RPBE//r2SCAN+rVV10 predicts that the etch step (*O)SiF(CH3)2 + HF(g) + H2O(g) → *OH + H2O(g) + SiF2(CH3)2(g) (HF breaking the last Si-O back bond, with H2O as the proton's relay) on α-cristobalite SiO2(101) with 4.9 single silanols per nm² (1.63 nm² cell) (remark: not checked against measurements) has a co-adsorption energy of the two reactant molecules (negative if bound) of -0.74 eV, a ΔE_rxn with reactants and products at infinite separation of -0.36 eV, an E(adsorbed products) − E(separated reactants) of -0.70 eV and a ΔE_des for removal of both gas-phase products of 0.34 eV.